Calculated properties

| Formula | Symmetry | Case | measured | Method | Remark | Result |
|---|---|---|---|---|---|---|
| Bi2ScAlO6 | P4/mmm | at 16 GPa | - | r²SCAN | doubtful | harmonic average of the effective mass of holes over crystal directions 1.362 mₑ |
| FeSe (iron selenide) | - | nanosheet, isotropic in-plane strain of +0.8% | - | PET-OMat-S (machine-learned potential) | - | lowest optical phonon frequency at Γ (imaginary shown as negative) 126.4 cm⁻¹ |
| δ3-molybdenum mononitride | - | +4.5% shear deformation between [0001] and [1-100] | - | r²SCAN | doubtful: the cells may differ in a second way, such as a distortion that only some of them made, so their differences needn't come from the stated change | DOS near E<sub>F</sub> (about ±0.4 eV) 0.389 states/eV per atom |
| SbI3 | P63 | - | SbI3 (R-3): band gap 2.3 eV | GGA-PBEsol | - | theoretical minimum direct band gap 1.241 eV |
| LaY | R3m | -1.5% equibiaxial strain in (0001) | - | DFT-LDA | - | mean atomic volume 31.5 Å^3/atom |
| NbC (niobium carbide) | P-6m2 | cell parameters taken from NbN | - | GGA-PBE | - | average distance from each atom to its closest neighbor 2.235 Å; mean distance d<sub>avg</sub> of the 6 nearest atoms from the C site 2.235 Å |
| MnP-type NiSi | Pnma | at 2 GPa | NiSi (Pnma) at ambient pressure: band gap 0 eV (metallic, no gap) | GGA-PBE | - | theoretical E<sub>gap</sub> 0.00 eV |
| Ti<sub>9</sub>Co<sub>2</sub>P<sub>4</sub> | P4/mbm | - | - | GGA-PBE | - | magnetic moment per atom 0.00 μ_B/atom |